We ran the study of doping limits (r2SCAN, against HSE06's band edges) on In$_3$AlO$_6$ [No. 62] and found that its p-type doping limit above the valence-band top is 1.07 eV and its n-type doping limit below the conduction-band bottom is -1.26 eV. When YCu$_3$I$_6$ [No. 31] is calculated with the study of doping limits (r2SCAN+rVV10, against HSE06's band edges), the p-type doping limit above the valence-band top is 0.42 eV and the n-type doping limit below the conduction-band bottom is 1.49 eV. We ran the study of doping limits (r2SCAN, against HSE06's band edges) on Na2Sb2HTe2O12F [Imm2] and found that its p-type doping limit above the valence-band top is 2.13 eV. When monoclinic copper germanium sulfide is calculated with the study of doping limits (r2SCAN, against HSE06's band edges), the p-type doping limit above the valence-band top is -0.52 eV and the n-type doping limit below the conduction-band bottom is 0.33 eV. When MoSi$_2$N$_4$ [No. 160] is calculated with the study of doping limits (r2SCAN+rVV10, against HSE06's band edges), the p-type doping limit above the valence-band top is -1.54 eV, the n-type doping limit below the conduction-band bottom is -0.68 eV and the higher doping limit is -0.68 eV. We ran the study of doping limits (r2SCAN, against HSE06's band edges) on Na$_2$TaNbSe$_2$S$_2$ [No. 187] and found that its p-type doping limit above the valence-band top is -1.56 eV and its n-type doping limit below the conduction-band bottom is 0.79 eV. We ran the study of doping limits (r2SCAN, against HSE06's band edges) on Ca$_2$OTe [No. 129] and found that its p-type doping limit above the valence-band top is -0.11 eV and its n-type doping limit below the conduction-band bottom is -0.86 eV. When KNbO2 [R3m] is calculated with the study of doping limits (r2SCAN, against HSE06's band edges), the p-type doping limit above the valence-band top is -1.80 eV. When MgCdS$_2$ [No. 155] is calculated with the study of doping limits (r2SCAN, against HSE06's band edges), the p-type doping limit above the valence-band top is -0.28 eV and the n-type doping limit below the conduction-band bottom is -0.38 eV. We ran the study of doping limits (r2SCAN+rVV10, against HSE06's band edges) on gallium selenide (GaSe) [No. 187] and found that its p-type doping limit above the valence-band top is -0.85 eV. When CuP$_{15}$ [No. 14] is calculated with the study of doping limits (r2SCAN, against HSE06's band edges), the p-type doping limit above the valence-band top is 0.76 eV, the n-type doping limit below the conduction-band bottom is 0.58 eV and the lower doping limit is 0.58 eV. We ran the study of doping limits (r2SCAN, against HSE06's band edges) on ScAl$_3$C$_3$ [No. 194] and found that its p-type doping limit above the valence-band top is -0.24 eV and its n-type doping limit below the conduction-band bottom is -0.94 eV. When Ca$_2$Mo$_3$O$_8$ [No. 186] is calculated with the study of doping limits (r2SCAN, against HSE06's band edges), the p-type doping limit above the valence-band top is 0.70 eV and the n-type doping limit below the conduction-band bottom is 0.25 eV. We ran the study of doping limits (r2SCAN, against HSE06's band edges) on Cu$_4$Hf$_3$O$_8$ [No. 166] and found that its p-type doping limit above the valence-band top is 1.07 eV and its n-type doping limit below the conduction-band bottom is 2.43 eV. We ran the study of doping limits (r2SCAN, against HSE06's band edges) on B-tantalum pentoxide and found that its p-type doping limit above the valence-band top is 1.74 eV and its n-type doping limit below the conduction-band bottom is -0.47 eV. We ran the study of doping limits (r2SCAN+rVV10, against HSE06's band edges) on Lu2I2Cl [C2/m] and found that its p-type doping limit above the valence-band top is 0.03 eV and its n-type doping limit below the conduction-band bottom is -0.79 eV. When GeSi$_4$C$_5$ [No. 82] is calculated with the study of doping limits (r2SCAN+rVV10, against HSE06's band edges), the p-type doping limit above the valence-band top is -0.48 eV, the n-type doping limit below the conduction-band bottom is -1.76 eV and the higher doping limit is -0.48 eV. When AuScO$_2$ [No. 166] is calculated with the study of doping limits (r2SCAN, against HSE06's band edges), the p-type doping limit above the valence-band top is -1.38 eV and the n-type doping limit below the conduction-band bottom is 1.95 eV. We ran the study of doping limits (r2SCAN+rVV10, against HSE06's band edges) on Na$_2$MgHfTe$_4$ [No. 10] and found that its p-type doping limit above the valence-band top is 0.17 eV and its n-type doping limit below the conduction-band bottom is -0.36 eV. When tin tetraborate (SnB$_4$O$_7$) [No. 31] is calculated with the study of doping limits (r2SCAN, against HSE06's band edges), the p-type doping limit above the valence-band top is 0.71 eV and the n-type doping limit below the conduction-band bottom is 2.34 eV. We ran the study of doping limits (r2SCAN+rVV10, against HSE06's band edges) on CsK$_7$Si$_8$ [No. 205] and found that its p-type doping limit above the valence-band top is 1.07 eV, its n-type doping limit below the conduction-band bottom is 0.66 eV and its lower doping limit is 0.66 eV. We ran the study of doping limits (r2SCAN+rVV10, against HSE06's band edges) on Y$_4$As$_2$Se$_3$ [No. 164] and found that its p-type doping limit above the valence-band top is 1.15 eV and its n-type doping limit below the conduction-band bottom is 0.54 eV. When Ag$_2$CuAsS$_4$ [No. 82] is calculated with the study of doping limits (r2SCAN, against HSE06's band edges), the p-type doping limit above the valence-band top is -0.14 eV and the n-type doping limit below the conduction-band bottom is 0.52 eV. We ran the study of doping limits (r2SCAN+rVV10, against HSE06's band edges) on LiZn$_2$InS$_4$ [No. 82] and found that its p-type doping limit above the valence-band top is 0.95 eV and its n-type doping limit below the conduction-band bottom is 0.54 eV. We ran the study of doping limits (r2SCAN, against HSE06's band edges) on half-Heusler ScPtSb [F-43m] and found that its p-type doping limit above the valence-band top is -1.30 eV and its n-type doping limit below the conduction-band bottom is -0.15 eV. When Rb$_2$Cu$_3$AlS$_4$ [No. 72] is calculated with the study of doping limits (r2SCAN+rVV10, against HSE06's band edges), the p-type doping limit above the valence-band top is -0.11 eV and the n-type doping limit below the conduction-band bottom is 1.73 eV. We ran the study of doping limits (r2SCAN, against HSE06's band edges) on Zn$_2$SnSiN$_4$ [No. 31] and found that its p-type doping limit above the valence-band top is 0.79 eV and its n-type doping limit below the conduction-band bottom is 0.18 eV. We ran the study of doping limits (r2SCAN+rVV10, against HSE06's band edges) on NiSb$_{23}$O$_{33}$(OH)$_3$·H$_2$O [No. 1] and found that its p-type doping limit above the valence-band top is 1.15 eV and its n-type doping limit below the conduction-band bottom is 0.99 eV. We ran the study of doping limits (r2SCAN, against HSE06's band edges) on Zn$_4$AsS$_2$Br [No. 82] and found that its p-type doping limit above the valence-band top is 1.00 eV, its n-type doping limit below the conduction-band bottom is 0.94 eV and its lower doping limit is 0.94 eV. We ran the study of doping limits (r2SCAN, against HSE06's band edges) on Ba$_2$Te$_3$Se$_3$ [No. 8] and found that its p-type doping limit above the valence-band top is 0.08 eV. We ran the study of doping limits (r2SCAN, against HSE06's band edges) on Na$_2$HSiTe$_3$O$_{12}$F [No. 8] and found that its p-type doping limit above the valence-band top is 1.91 eV. We ran the study of doping limits (r2SCAN, against HSE06's band edges) on YAl$_3$C$_3$ [No. 194] and found that its p-type doping limit above the valence-band top is 0.01 eV and its n-type doping limit below the conduction-band bottom is -1.13 eV.